Computed values

Calculations on a Cl atom (in Cl4W; bonded to W, and to Cu of the surface; one of 3 alike) of the adsorbed product of the step WCl5 → WCl4* + Cl* on bare Cu(111) slab (θ = 1.14 nm⁻²) with RPBE ΔSCF on r2SCAN+rVV10 geometries (remark: its lab check passed, but had no case like this; may be in another magnetic state; the product may have lower forms) yield a Cl 2p3/2 core-level binding energy relative to EF (calibrated against one experimental peak) of 198.38 eV.
With r2SCAN ΔSCF on r2SCAN+rVV10 geometries, we obtain for a Cl atom (bonded to 3 Pt of the surface) of the adsorbed product of the step WCl5 → WCl4* + Cl* on bare Pt(111) (coverage 0.94 per nm²) (remark: its lab check passed, but had no case like this; the program warned about the relaxation's electronic state; the product may have lower forms) a Cl 2p3/2 core-level binding energy relative to EF (calibrated against one experimental peak) of 198.40 eV.
Calculations on a Cl atom (bonded to Al, and to Zn of the surface; Cl-Al 2.38 Å, Cl-surface Zn 2.30 Å) of intact adsorbed AlCl3 on hydroxylated wurtzite ZnO(0001) with a bridging OH density of 5.6 × 10¹⁴ cm⁻² (θ = 0.92 nm⁻²) with HSE06 ΔSCF on r2SCAN+rVV10 geometries (remark: its lab check passed, but had no case like this; the slab has an unscreened polarization field; partly dissociated, with a bond stretched by over 18%; the slab's own field lowers the top's lines by roughly 0.2 eV against the substrate's; at best metastable, as a reacted form is lower; a bond of the surface opens) yield a Cl 2p3/2 binding energy (referenced to the vacuum level of the adsorbate-free surface, calibrated to one measured line) of 202.08 eV.
Calculations on a Cl atom (bonded to Ti of the surface; one of 3 alike) of reacted WCl6 (split into Cl3W (on Si and Ti) and 3 × Cl (on Ti)) on clean C54-TiSi₂(001) (θ = 0.64 nm⁻²) with r2SCAN ΔSCF on r2SCAN+rVV10 geometries (remark: its lab check passed, but had no case like this; the thin slab distorts; the surface is metastable, as it has a lower form; other products may be lower) yield a Cl 2p3/2 core-level binding energy relative to EF (calibrated against one experimental peak) of 197.86 eV.
Calculations on a Cl atom (in Cl3Zr; bonded to Zr; one of 3 alike) of reacted ZrCl4 (split into Cl3HOZr (with OH from the slab, on O) and Cl (on Ge)) on dimerized Ge(100) (2×1) fully covered by OH/H pairs, one per dimer, with the OH groups in line along one side of the row (θ = 0.78 nm⁻²) with r2SCAN ΔSCF on r2SCAN+rVV10 geometries (remark: its lab check passed, but had no case like this; other products may be lower) yield a Cl 2p3/2 binding energy (referenced to the vacuum level of the adsorbate-free surface, calibrated to one measured line) of 203.54 eV.
With r2SCAN ΔSCF on r2SCAN+rVV10 geometries, we obtain for a Cl atom (in Cl2Si; bonded to Si, and to Ti of the surface; one of 2 alike) of the adsorbed product of the step SiCl3* → SiCl2* + Cl* (earlier: Si2Cl6 dissociates at its bond to SiCl3; SiCl3 = trichlorosilyl) on bare TiN(100) (coverage 0.86 per nm²) (remark: its lab check passed, but had no case like this; the program warned about the relaxation's electronic state; the product may have lower forms) a Cl 2p3/2 core-level binding energy relative to EF (calibrated against one experimental peak) of 199.85 eV.
Calculations on a Cl atom (in Cl2Si; bonded to Si) of the adsorbed product of the step SiCl3* → SiCl2* + Cl* (earlier: Si2Cl6 dissociates at its bond to SiCl3; SiCl3 = trichlorosilyl) on clean monoclinic HfO₂(1̄11) surface (θ = 0.76 nm⁻²) with r2SCAN ΔSCF on r2SCAN+rVV10 geometries (remark: its lab check passed, but had no case like this; the product may have lower forms) yield a Cl 2p3/2 binding energy (referenced to the vacuum level of the adsorbate-free surface, calibrated to one measured line) of 205.31 eV.
Calculations on a Cl atom (bonded to 3 W of the surface) of the adsorbed product of the step AlCl3 → AlCl2* + Cl* on bare W(110) slab (θ = 0.88 nm⁻²) with r2SCAN ΔSCF on r2SCAN+rVV10 geometries (remark: its lab check passed, but had no case like this; the product may have lower forms) yield a Cl 2p3/2 core-level binding energy relative to EF (calibrated against one experimental peak) of 199.58 eV.
With r2SCAN ΔSCF on r2SCAN+rVV10 geometries, we obtain for a Cl atom (bonded to Si) of intact adsorbed SiMeCl3 on bare Ru(0001) slab (θ = 0.99 nm⁻²) (remark: its lab check passed, but had no case like this; at best metastable, as a reacted form is lower; the hole is probably overscreened in this small cell; a charge-transfer final state, so the main line may lie higher) a Cl 2p3/2 core-level binding energy relative to EF (calibrated against one experimental peak) of 200.74 eV.
With PBEsol ΔSCF on r2SCAN+rVV10 geometries, we obtain for a Cl atom (in AlCl2; bonded to Al, and to Al of the surface) of the adsorbed product of the step AlCl3 → AlCl2* + Cl* on bare Al(111) slab (θ = 0.91 nm⁻²) (remark: its lab check passed, but had no case like this; the product may have lower forms) a Cl 2p3/2 core-level binding energy relative to EF (calibrated against one experimental peak) of 199.16 eV.
With PBEsol ΔSCF on r2SCAN+rVV10 geometries, we obtain for a Cl atom (bonded to 3 La of the surface; accepting an H bond from O) of reacted SiHCl3 (split into Cl2HSi (on O) and Cl (on La)) on La₂O₃(0001) (hexagonal, hydroxylated, 10.0 OH/nm²) (θ = 0.83 nm⁻²) (remark: its lab check passed, but had no case like this; one of several forms of this termination; the surface is metastable, as it has a lower form; other products may be lower; a little less sure, as it converged slowly) a Cl 2p3/2 binding energy (referenced to the vacuum level of the adsorbate-free surface, calibrated to one measured line) of 201.72 eV.
With r2SCAN ΔSCF on r2SCAN+rVV10 geometries, we obtain for a Cl atom (in Cl4Mo; bonded to Mo, and to Ir of the surface; one of 3 alike) of the adsorbed product of the step MoCl5 → MoCl4* + Cl* on bare Ir(111) slab (θ = 0.98 nm⁻²) (remark: its lab check passed, but had no case like this; the product may have lower forms) a Cl 2p3/2 core-level binding energy relative to EF (calibrated against one experimental peak) of 198.33 eV.
Calculations on a Cl atom (bonded to 2 Zr of the surface) of reacted SOCl2 (split into ClOS (on O and Zr) and Cl (on Zr)) on bare monoclinic ZrO2(-111) (coverage 0.75 per nm²) with HSE06 ΔSCF on r2SCAN+rVV10 geometries (remark: its lab check passed, but had no case like this; other products may be lower) yield a Cl 2p3/2 binding energy (referenced to the vacuum level of the adsorbate-free surface, calibrated to one measured line) of 203.35 eV.
Calculations on a Cl atom (bonded to Ti of the surface) of reacted SiCl4 (split into Cl3Si (on O and Ti) and Cl (on Ti)) on bare anatase TiO2(101) (coverage 0.86 per nm²) with PBEsol ΔSCF on r2SCAN+rVV10 geometries (remark: its lab check passed, but had no case like this; other products may be lower) yield a Cl 2p3/2 binding energy (referenced to the vacuum level of the adsorbate-free surface, calibrated to one measured line) of 203.20 eV.
With HSE06 ΔSCF on r2SCAN+rVV10 geometries, we obtain for a Cl atom (in Cl2OV; bonded to V; one of 2 alike) of the adsorbed product of the step Si-H* + VOCl3 → Si-VOCl2* + HCl on silicon (100) surface in the 2×1 reconstruction with one hydrogen atom bonded to each dimer atom (θ = 0.85 nm⁻²) (remark: its lab check passed, but had no case like this; the product may have lower forms; less sure, as electrons probably drifted into a level that the hole pulls down) a Cl 2p3/2 binding energy (referenced to the vacuum level of the adsorbate-free surface, calibrated to one measured line) of 203.73 eV.
With HSE06 ΔSCF on r2SCAN+rVV10 geometries, we obtain for a Cl atom (bonded to Al of the surface) of reacted SiH2Cl2 (split into ClH2Si (on Al and F) and Cl (on Al)) on F/AlN(0001) at θ = 0.75 F per surface Al (θ = 1.00 nm⁻²) (remark: its lab check passed, but had no case like this; the slab has an unscreened polarization field; the slab's own field lowers the top's lines by roughly 0.55 eV against the substrate's; other products may be lower) a Cl 2p3/2 binding energy (referenced to the vacuum level of the adsorbate-free surface, calibrated to one measured line) of 204.32 eV.
Calculations on a Cl atom (bonded to Si, and to Ta of the surface; Cl-Si 2.50 Å, Cl-surface Ta 2.52 Å; one of 3 alike) of intact adsorbed Si2Cl6 on bare cubic TaN(100), distorted (coverage 0.65 per nm²) with r2SCAN ΔSCF on r2SCAN+rVV10 geometries (remark: its lab check passed, but had no case like this; the thin slab distorts; the surface is metastable, as it has a lower form; partly dissociated, with a bond stretched by over 18%; the slab is probably too thin, so it may be 0.4 eV off) yield a Cl 2p3/2 core-level binding energy relative to EF (calibrated against one experimental peak) of 199.06 eV.
Calculations on a Cl atom (bonded to Si) of intact adsorbed SiH3Cl on bare Mo(110) (coverage 0.89 per nm²) with PBEsol ΔSCF on r2SCAN+rVV10 geometries (remark: its lab check passed, but had no case like this; at best metastable, as a reacted form is lower) yield a Cl 2p3/2 core-level binding energy relative to EF (calibrated against one experimental peak) of 199.31 eV.
With r2SCAN ΔSCF on r2SCAN+rVV10 geometries, we obtain for a Cl atom (bonded to W) of intact adsorbed WOCl4 on bare Rh(111) slab (θ = 1.01 nm⁻²) (remark: its lab check passed, but had no case like this; partly dissociated, with a bond stretched by over 18%; at best metastable, as a reacted form is lower; a charge-transfer final state, so the main line may lie higher) a Cl 2p3/2 core-level binding energy relative to EF (calibrated against one experimental peak) of 197.99 eV.
With HSE06 ΔSCF on r2SCAN+rVV10 geometries, we obtain for a Cl atom (in Cl3Ti; bonded to Ti, and to Ga of the surface; one of 2 alike) of the adsorbed product of the step TiCl4 → TiCl3* + Cl* on clean (010) surface of β-Ga₂O₃ (θ = 0.73 nm⁻²) (remark: its lab check passed, but had no case like this; the surface is metastable, as it has a lower form; the product may have lower forms) a Cl 2p3/2 binding energy (referenced to the vacuum level of the adsorbate-free surface, calibrated to one measured line) of 205.23 eV.
With PBEsol ΔSCF on r2SCAN+rVV10 geometries, we obtain for a Cl atom (in Cl3HW; bonded to W; Cl-W 2.32 Å; one of 2 alike) of the adsorbed product of the step O-WCl4* + AlHMe2 → O-WHCl3* + AlMe2Cl (earlier: WCl5 binds at O-H and loses Cl as HCl) on (101)-oriented α-cristobalite SiO₂ with a single-silanol surface concentration of 4.9 × 10¹⁴ cm⁻² (θ = 0.61 nm⁻²) (remark: its lab check passed, but had no case like this; the product may have lower forms) a Cl 2p3/2 binding energy (referenced to the vacuum level of the adsorbate-free surface, calibrated to one measured line) of 204.16 eV.
With r2SCAN ΔSCF on r2SCAN+rVV10 geometries, we obtain for a surface Cl atom (bonded to Si of the adsorbate; 3.5 Å above the adsorbate-free surface's top heavy atom) beside reacted SiH2I2 (split into ClH2ISi (with Cl from the slab, with no bond to the surface) and I (on Ge)) on Si₀.₅Ge₀.₅(100)-2×1 with 1 ML of Cl (one on every dimer atom) (θ = 0.82 nm⁻²) (remark: its lab check passed, but had no case like this; one random arrangement of the alloy; other products may be lower) a Cl 2p3/2 binding energy (referenced to the vacuum level of the adsorbate-free surface, calibrated to one measured line) of 205.24 eV.
Calculations on a Cl atom (in AlCl2; bonded to Al) of the adsorbed product of the step AlCl3 → AlCl2* + Cl* on bare Co(0001) (coverage 1.19 per nm²) with r2SCAN ΔSCF on r2SCAN+rVV10 geometries (remark: its lab check passed, but had no case like this; the product may have lower forms) yield a Cl 2p3/2 core-level binding energy relative to EF (calibrated against one experimental peak) of 198.97 eV.
With r2SCAN ΔSCF on r2SCAN+rVV10 geometries, we obtain for a Cl atom (bonded to Si; one of 5 alike) of intact adsorbed Si2Cl6 on (0001)-oriented β-Si₃N₄ with surface concentrations of 6.0 × 10¹⁴ OH/cm² and 6.0 × 10¹⁴ NH/cm² (θ = 0.67 nm⁻²) (remark: its lab check passed, but had no case like this; the surface is metastable, as it has a lower form; partly dissociated, with a bond stretched by over 18%; a bond of the surface opens) a Cl 2p3/2 binding energy (referenced to the vacuum level of the adsorbate-free surface, calibrated to one measured line) of 205.27 eV.
With r2SCAN ΔSCF on r2SCAN+rVV10 geometries, we obtain for a Cl atom (in Cl3Hf; bonded to Hf, and to In of the surface; one of 2 alike) of reacted HfCl4 (split into Cl3Hf (on In and O) and Cl (on In)) on bare bixbyite In2O3(111) (coverage 0.56 per nm²) (remark: its lab check passed, but had no case like this; other products may be lower) a Cl 2p3/2 binding energy (referenced to the vacuum level of the adsorbate-free surface, calibrated to one measured line) of 203.81 eV.